Within DFT-PBE, COTiZn (R3m) (biaxially strained by +1% in the (10-10) plane) is found to have a volume of 13.0 Å³ per atom.
CoK<sub>6</sub>O<sub>4</sub> (P6<sub>3</sub>mc) was studied in DFT-r2SCAN, where its largest local spin magnetic moment μ<sub>spin</sub> equals 2.550 Bohr magnetons.
HfO<sub>6</sub>Pb<sub>2</sub>Zr (P4/mmm) was studied in DFT-PBE, where its volume equals 14.5 Å³ per atom.
Within DFT-PBE, HgNa<sub>2</sub> (I4/mcm) (remark: doubtful) is found to have an electronic DOS in a window of about ±0.2 eV centered on the Fermi energy of 0.432 states/eV per atom.